First-principles data

According to DFT (r2SCAN), the (001) surface of MnAl [Pmma] has an E_surf of 1.57 J m⁻².